Simulation summary

orthorhombic Li$_4$SnSe$_4$ (Pnma, #62), arsenic-on-selenium substitution
functional: the study of a defect (r2SCAN+rVV10, against HSE06's band edges)
mid-gap defect formation energy in the most favourable chemical-potential limit: 1.85 eV

monoclinic AgTa$_3$O$_8$ (C2/c, #15), nitrogen-on-oxygen substitution
functional: the study of a defect (r2SCAN, against HSE06's band edges)
mid-gap defect formation energy in the most favourable chemical-potential limit: 3.85 eV

Na2Pt2O3 (P41212), N on O's site
functional: the study of a defect (r2SCAN, against HSE06's band edges, with one trapped carrier's self-interaction removed)
mid-gap defect formation energy in the most favourable chemical-potential limit: 0.18 eV
acceptor-related emission peak energy: 1.57 eV
defect capture barrier E$_b$ (classical): 1.75 eV

tetragonal Ag$_2$HgO$_2$ (P4$_3$2$_1$2, #96), hydrogen at an interstitial site
functional: the study of a defect (r2SCAN, against HSE06's band edges)
mid-gap defect formation energy in the most favourable chemical-potential limit: 0.64 eV

orthorhombic Al$_4$SiO$_4$ (Cmc2$_1$, #36), nitrogen-on-oxygen substitution
functional: the study of a defect (r2SCAN, against HSE06's band edges, with one trapped carrier's self-interaction removed)
mid-gap defect formation energy in the most favourable chemical-potential limit: 1.29 eV

monoclinic CsPdBr$_3$ (P2$_1$/c, #14), selenium-on-bromine substitution
functional: the study of a defect (r2SCAN+rVV10, against HSE06's band edges)
mid-gap defect formation energy in the most favourable chemical-potential limit: 0.89 eV
defect capture barrier E$_b$ (classical): 1.37 eV

tetragonal K$_2$NiH$_4$ (I4/mmm, #139), hydrogen self-interstitial
functional: the study of a defect (r2SCAN, against HSE06's band edges)
mid-gap defect formation energy in the most favourable chemical-potential limit: 0.57 eV

NaYS2 (R-3m), P on S's site
functional: the study of a defect (r2SCAN, against HSE06's band edges)
mid-gap defect formation energy in the most favourable chemical-potential limit: 1.22 eV
luminescence peak position: 1.46 eV
defect capture barrier E$_b$ (classical): 1.04 eV

orthorhombic AgSe$_3$I (Pmna, #53), hydrogen at an interstitial site
functional: the study of a defect (r2SCAN+rVV10, against HSE06's band edges)
mid-gap defect formation energy in the most favourable chemical-potential limit: 1.55 eV

MgZnS2 (I-42d), Li on Mg's site
functional: the study of a defect (r2SCAN, against HSE06's band edges, with one trapped carrier's self-interaction removed)
mid-gap defect formation energy in the most favourable chemical-potential limit: -0.02 eV

Li3LaI6 (C2/m), Te on I's site
functional: the study of a defect (r2SCAN+rVV10, against HSE06's band edges)
mid-gap defect formation energy in the most favourable chemical-potential limit: 1.02 eV
luminescence peak position: 1.69 eV
defect capture barrier E$_b$ (classical): 0.89 eV

tetragonal K$_3$Br$_2$Cl (I4/mmm, #139), missing bromine atom
functional: the study of a defect (r2SCAN, against HSE06's band edges)
mid-gap defect formation energy in the most favourable chemical-potential limit: -1.09 eV

tetragonal Rb2TeBr6 (I4/m), interstitial H
functional: the study of a defect (r2SCAN+rVV10, against HSE06's band edges)
mid-gap defect formation energy in the most favourable chemical-potential limit: 1.61 eV

Hg2CdZnS4 (I-4), In on Cd's site
functional: the study of a defect (r2SCAN+rVV10, against HSE06's band edges)
mid-gap defect formation energy in the most favourable chemical-potential limit: -0.34 eV

enargite-type Cu$_3$PS$_4$, hydrogen at an interstitial site
functional: the study of a defect (r2SCAN, against HSE06's band edges)
mid-gap defect formation energy in the most favourable chemical-potential limit: 1.88 eV

monoclinic KAcSiSe$_4$ (P2$_1$, #4), hydrogen at an interstitial site
functional: the study of a defect (r2SCAN+rVV10, against HSE06's band edges)
mid-gap defect formation energy in the most favourable chemical-potential limit: 1.86 eV
ΔE$_{form}$(H_i, q = +1) at the VBM: 0.34 eV